Computed values

crystal	space group	case	method	remark	emission width at 0 K (electron capture at charge +1) [eV]
Si2N2O	Cmc21	Mn on Si's site, net spin 2 μB at charge +1 and 3 μB at charge 0	DD-r²SCAN	such values missed their lab check	0.62